Relaxed structures from a DFT study of a recoiling O atom in HfO2; monoclinic baddeleyite structure, axes a < b < c, β = 99°, bonded to 3 Hf, 192-atom cell at 0 K, 46° from pointing at a bonded neighbour, on a line that passes 1.1 Å from the O atom 2.5 Å ahead

They can include metastable forms, forms that only their symmetry keeps from distorting, and reference structures, such as a clean host or a free molecule. Many lattices were held, and may come from another functional. Learned potentials proposed many of the starting structures, and made any amorphous part.

A supercell after a recoil (64 Hf and 128 O atoms), relaxed in r2SCAN:
192
Lattice="8.4685 0 10.3744 6.806 -5.1587 -10.4056 10.183 10.3175 -0.0208" pbc="T T T"
Hf 10.535 -0.212 -9.304
Hf 15.657 4.952 -9.258
Hf 12.728 2.364 -8.803
Hf 7.523 -2.6 -8.721
O 9.34 -1.753 -8.604
O 14.474 3.459 -8.579
O 11.19 1.216 -7.868
O 6.043 -3.858 -7.826
O 11.633 -1.284 -7.651
O 16.784 3.945 -7.665
O 8.452 -3.556 -7.105
O 13.492 1.729 -6.931
Hf 15.194 2.803 -6.682
Hf 10.099 -2.333 -6.644
Hf 12.291 0.202 -6.219
Hf 17.408 5.374 -6.242
O 14.04 -0.853 -5.98
O 14.035 4.321 -5.983
O 19.111 4.277 -5.952
O 8.817 -0.912 -5.903
O 10.717 -3.813 -5.276
O 10.812 1.318 -5.257
O 15.857 1.337 -5.289
O 15.836 6.492 -5.265
O 11.222 -1.315 -5.064
O 16.339 3.836 -5.071
O 6.148 -1.327 -5.035
O 11.226 3.838 -5.008
O 8.291 1.518 -4.933
O 18.13 6.008 -4.376
O 13.09 0.882 -4.348
O 13.054 6.024 -4.338
Hf 14.779 -0.195 -4.099
Hf 14.774 4.952 -4.085
Hf 19.865 4.957 -4.089
Hf 4.615 -0.194 -4.035
Hf 9.355 -0.056 -3.997
Hf 9.676 4.937 -4.042
Hf 16.998 2.375 -3.665
Hf 11.886 7.518 -3.655
Hf 6.808 -2.77 -3.622
Hf 11.835 -2.714 -3.648
Hf 6.913 2.286 -3.569
Hf 11.87 2.355 -3.642
O 8.62 -1.893 -3.408
O 13.598 -1.692 -3.354
O 13.6 3.446 -3.386
O 18.71 3.457 -3.38
O 3.371 -1.669 -3.308
O 8.506 3.505 -3.247
O 7.546 0.353 -3.066
O 10.362 -3.911 -2.653
O 15.427 1.261 -2.699
O 10.306 6.436 -2.659
O 15.388 6.416 -2.663
O 5.165 1.289 -2.649
O 10.267 1.317 -2.638
O 15.902 -1.259 -2.464
O 15.918 3.916 -2.477
O 21.019 3.927 -2.459
O 5.66 -1.291 -2.424
O 10.807 -1.218 -2.419
O 10.84 3.946 -2.419
O 12.616 1.716 -1.759
O 17.739 1.728 -1.797
O 12.656 -3.421 -1.734
O 12.603 6.916 -1.74
O 17.711 6.891 -1.74
Hf 9.282 -2.386 -1.474
Hf 14.332 -2.324 -1.502
Hf 14.322 2.81 -1.513
Hf 19.454 2.804 -1.498
Hf 14.335 7.957 -1.476
O 7.377 2.08 -1.401
Hf 9.237 2.873 -1.386
Hf 6.53 0.247 -1.176
Hf 11.406 0.24 -1.05
Hf 16.571 0.229 -1.098
Hf 16.554 5.37 -1.064
Hf 21.671 5.391 -1.057
Hf 11.455 5.398 -1.03
O 8.161 -0.862 -0.753
O 18.262 -0.88 -0.81
O 13.134 -0.846 -0.78
O 13.154 4.301 -0.768
O 18.284 4.297 -0.789
O 23.443 4.375 -0.799
O 8.178 4.5 -0.762
O 2.974 -0.774 -0.621
O 14.968 1.34 -0.114
O 20.072 1.335 -0.088
O 14.991 6.484 -0.079
O 20.111 6.483 -0.077
O 4.774 1.31 -0.042
O 9.867 1.354 -0.031
O 9.916 6.544 -0.042
O 15.349 -3.85 0.057
O 15.419 -1.287 0.129
O 15.469 3.851 0.102
O 10.456 9.027 0.141
O 5.371 -1.378 0.151
O 10.418 -1.316 0.187
O 5.3 3.838 0.161
O 20.606 3.841 0.152
O 10.402 3.871 0.194
O 17.314 0.876 0.708
O 12.18 0.914 0.839
O 17.298 5.973 0.838
O 12.243 6.082 0.847
O 22.452 6.072 0.827
O 7.064 0.764 0.902
O 7.084 6.025 0.9
Hf 4.008 -0.295 1.144
Hf 13.848 -0.165 1.082
Hf 13.922 4.946 1.114
Hf 19.015 4.908 1.124
Hf 8.826 -0.221 1.154
Hf 8.819 5.003 1.154
Hf 5.971 2.353 1.533
Hf 16.12 2.354 1.457
Hf 11.032 -2.789 1.569
Hf 11.015 2.393 1.588
Hf 16.177 7.457 1.559
Hf 11.076 7.567 1.559
O 7.697 -1.776 1.831
O 12.739 -1.691 1.848
O 7.684 3.425 1.793
O 17.818 3.444 1.809
O 12.735 3.472 1.846
O 12.754 8.766 1.855
O 4.368 1.221 2.533
O 14.531 1.286 2.5
O 14.56 6.412 2.523
O 19.654 6.385 2.515
O 9.502 6.463 2.532
O 9.462 1.259 2.556
O 15.023 -1.211 2.732
O 15.071 3.898 2.731
O 15.137 9.039 2.742
O 9.965 -1.247 2.774
O 9.953 3.938 2.773
O 20.095 3.86 2.774
O 16.965 1.505 3.094
O 11.809 6.902 3.43
O 6.67 1.749 3.451
O 11.769 1.732 3.47
O 16.881 6.844 3.45
O 21.921 6.889 3.458
Hf 18.467 2.706 3.744
Hf 8.398 2.809 3.727
Hf 13.49 2.814 3.73
Hf 18.585 7.947 3.714
Hf 13.507 7.979 3.721
Hf 13.431 -2.357 3.758
Hf 15.684 0.326 4.101
Hf 20.752 5.34 4.148
Hf 10.595 0.23 4.183
Hf 5.512 0.255 4.176
Hf 10.627 5.4 4.161
Hf 15.682 5.352 4.168
O 7.217 -0.847 4.418
O 17.369 4.248 4.447
O 12.325 4.313 4.426
O 12.301 -0.843 4.455
O 9.019 1.345 5.144
O 14.146 1.302 5.132
O 14.131 6.504 5.12
O 19.211 6.483 5.114
O 14.619 3.816 5.341
O 14.628 9.013 5.334
O 9.514 -1.323 5.351
O 9.549 3.837 5.354
O 6.226 0.908 6.046
O 11.363 6.036 6.038
O 11.324 0.862 6.078
O 16.431 6.028 6.054
Hf 7.925 -0.195 6.295
Hf 13.082 4.927 6.326
Hf 15.259 7.536 6.739
Hf 10.178 2.383 6.769
O 11.877 3.441 7.024
O 16.972 8.612 7.004
O 8.57 1.247 7.741
O 13.707 6.431 7.714
O 14.186 3.949 7.934
O 19.266 9.064 7.885
O 10.893 1.71 8.71
O 15.97 6.953 8.667
Hf 12.664 2.777 8.907
Hf 17.704 7.948 8.901
Hf 9.719 0.14 9.214
Hf 14.841 5.385 9.343
